Sr2FeMoO6 in I4/m / r2SCAN+U / max. atomic moment: 3.95 μ_B / μ0M: 0.38 T / magnitude of the spin polarisation of the Fermi-level density of states: 100 % / lowest energy among non-FM spin configurations, referenced to FM: 10 meV per magnetic atom [measured: saturation magnetisation 0.339 T (tetragonal double perovskite, low-temperature limit)]